Calculated properties

At the r²SCAN level, tetragonal (P42/nmc) ZrO2 with Nd on 18.8% of the cation sites and compensating vacancies on 4.69% of the O sites (stress-free, one quasi-random Zr26Nd6O61 cell) (remark: the same calculation in r2SCAN+rVV10 missed its lab check; the tetragonal cell is distorted, and is tetragonal only on average; nearer to cubic than to tetragonal) shows an energy difference from the monoclinic phase, E − E_monoclinic of -78.1 meV per formula unit.

At the ωB97X-D3(BJ) level, the transition state of the gas-phase ligand exchange SiH2Cl2 + Al(N(CH3)2)3 → SiHCl2N(CH3)2 + AlH(N(CH3)2)2 (step 1 of the 2-step singlet mechanism) shows a Si–H distance (bond broken in the reaction) of 1.56 angstrom, a Mayer bond order of the Si–H bond broken in the reaction of 0.65, an Al–N distance (bond broken in the reaction) of 1.91 angstrom, a Mayer bond order of the Al–N bond broken in the reaction of 0.71, a Si–N distance (bond formed in the reaction) of 2.03 angstrom and a Mayer bond order of the new Si–N bond made by the reaction of 0.58.

According to rev-vdW-DF2, BH adsorbed on the Mo(110) surface precovered with 8.9 × 10^14 Cl atoms/cm² (1.12 nm² surface supercell) has a closest B(ads)–Mo(surf) contact of 2.16 angstrom and an adsorbate B–H bond length of 1.21 angstrom.

According to scalar-relativistic Hartree-Fock, the Rh + Ta system (two neutral atoms in free space) (different orbitals for different spins, lowest state found) (remark: unlike r2SCAN's) has a net number of unpaired electrons at 0.35 Å of 0.00, a net number of unpaired electrons at 0.8 Å of 4, a net number of unpaired electrons at 0.9 Å of 4, a net number of unpaired electrons at 1 Å of 4 and a net number of unpaired electrons at 1.2 Å of 2.

According to r²SCAN ΔSCF, an O atom (neighbours Ga at 1.88 Å (which has 4 O), Zn at 2.04 Å (4 O), Zn at 2.04 Å (5 O), In at 2.14 Å (5 O)) in am-InGaZnO4 (defect-free quenched configuration #6) (remark: not checked against measurements; a learned potential made the glass) has an O 1s binding energy relative to the average for oxygen in the defect-free film of 0.68 eV.

At the r²SCAN level, substitutional Ru in diamond (C) (global-minimum configuration found for each charge state) shows a relaxation volume in charge state 0 of 12.4 Å3, a slope of the defect formation energy versus biaxial strain in the (001) plane (tensile positive) for charge state 0 of -623 meV/% and a formation energy change per unit tensile strain under [110] uniaxial stress, defect charge 0 of -307 meV/%.

At the B3LYP-D4/C-PCM level, the third intermediate in the aqueous cleavage of the Si-O bond of Si(CH3)(OH)2-OH (a cluster model of a low-k organosilicate) by HF (3 further explicit waters, etchant at 1 mol/L, associative path; at this point: adduct) shows a r(Si–O_leaving) of 2.041 angstrom, a length of the new Si-F bond of 1.694 angstrom and a ∠(new ligand–central atom–leaving group) of 175 degrees.

At the HSE level, S-site Br in 2H-WS2 (No. 194) (Δμi = 0 for all elements, relative to the elemental phases) (remark: not checked against measurements) shows a midgap formation energy of 2.06 eV, a stable charge state q at midgap EF of 1 e, a formation energy at the VBM for charge state +1 of 1.26 eV and a formation energy at the VBM for charge state 0 of 2.35 eV.

According to r²SCAN+rVV10, an m-ZrO2 (100) slab in vacuum (P21/c, 6 cation layers) (2 HCl adsorbed on each surface per 28 Å² cell) (remark: not checked against measurements) has a mean bond length in cation plane 1 from each surface, averaged over both sides of 2.230 angstrom, a mean bond length in cation plane 2 from each surface, averaged over both sides of 2.145 angstrom and a mean bond length in cation plane 3 from each surface, averaged over both sides of 2.144 angstrom.

At the B2GP-PLYP-D3(BJ)//ωB97X-D3(BJ) level, the gas-phase dissociation InMe(CF3) → InMe + CF3 (remark: not checked against measurements) shows a BDE at 0 K of 1.10 eV.

At the r²SCAN level, Pca21-phase HfO2 doped with 3.12% La and 3.12% Gd (cation-site basis) and containing 1.56% compensating O vacancies (O-site basis) (zero external stress, one Hf30LaGdO63 SQS supercell, one domain, index 1 for the long axis and 3 for the polar axis, pointing along P relative to fluorite) (remark: not checked against measurements) shows a C44 of 91 GPa, a C55 of 83 GPa and a C66 of 120 GPa.

According to transition-state theory on rev-vdW-DF2//r²SCAN+rVV10, aniline adsorbed on Si(100)-(2×1), with one OH and one H on each dimer, and every OH on the same side of the row (1.18 nm² cell) (remark: not checked against measurements) has an activation energy for molecular desorption from the Arrhenius equation at 250 °C of 0.66 eV, a 150 °C rate constant for desorption as the intact molecule, as log10(k/s⁻¹) of 9.9, a 250 °C rate constant for desorption as the intact molecule, as log10(k/s⁻¹) of 11.5, a 350 °C rate constant for desorption as the intact molecule, as log10(k/s⁻¹) of 12.5 and a 450 °C rate constant for desorption as the intact molecule, as log10(k/s⁻¹) of 13.2.

According to r²SCAN, O vacancy with 2 added F atoms near the amorphous Al2O3/amorphous InGaZn4O7 interface (6.4 Å from interface 1 on the amorphous InGaZn4O7 side) (remark: one site in one model; a lower structure may be missing; not checked against measurements) has an E_reaction (passivation, F2 reservoir) at EF = E_midgap of amorphous InGaZn4O7, negative for exothermic of -6.79 eV and an energy change on passivating with 2 HF and liberating H2 (negative if exothermic), EF at mid-gap of amorphous InGaZn4O7 of -1.15 eV.

According to ωB97M-V//ωB97X-D3(BJ), the gas-phase dissociation RuH(PF3)4⁺ → RuH(PF3)3 + PF3⁺ (remark: not checked against measurements) has a ΔE_diss(0 K) of 5.91 eV.

According to DD-r²SCAN, N on O's site in Si2N2O (Cmc21) (in its lowest form at each charge) (remark: the supercell may bias an open shell's anisotropy; not checked against measurements) has a biaxial strain coefficient of the formation energy ((001) plane, tensile strain positive) in charge state +1, Fermi energy at the valence-band maximum of -38 meV/% and a strain derivative of the defect formation energy under uniaxial tension along [100], charge state +1, Fermi level at the VBM of 7 meV/%.

According to ωB97X-D3(BJ), the precursor complex in the gas-phase ligand metathesis of SiHCl3 with Al(C2H5)3 giving SiCl3CH2CH3 and AlH(C2H5)2 (spin-zero state) has a Si–H distance (bond broken in the reaction) of 1.46 angstrom, a Mayer bond order of the Si–H bond broken in the reaction of 0.93, an Al–C distance (bond broken in the reaction) of 1.97 angstrom, a Mayer bond order of the Al–C bond broken in the reaction of 1.05, a Si–C distance (bond formed in the reaction) of 3.66 angstrom and a Mayer bond order of the new Si–C bond made by the reaction of 0.00.